Calculated properties

TASK run on N on Si's site near the interface of SiO2 on Si0.75Ge0.25(001) strained to Si, depth in Si0.75Ge0.25 = 3.8 Å, relative to interface 1 (remark: one site in one model; one charge is only metastable; the same calculation in HSE06 missed its lab check) finished: transition level above valence band of Si0.75Ge0.25 (+1/0) = -0.68 eV